With r2SCAN+rVV10, we obtain for a free-standing (101) film of 8 cation layers cut from polar orthorhombic (Pca21) Hf0.5Zr0.5O2 (polar axis c, Hf and Zr in alternate planes, with 2 × (O replaced by 2 F) on each face per 37 Å² cell) (remark: not checked against measurements; it may have no barrier to the lower form; only metastable; the k-mesh can miss a band edge) an ionisation energy of the positively polarised face of 7.78 eV, an ionisation energy at the polarisation's negative face of 9.60 eV, a P+ surface electron affinity of 3.95 eV, an electron affinity (EA) on the face with negative polarisation charge of 5.76 eV and a computed VBM–CBM gap (counting any surface states) of 3.84 eV.